Simulation summary

## Ta3W4GeSi13 [I4mm]
r²SCAN+rVV10 results
shear modulus: 186 GPa
Young's modulus: 433 GPa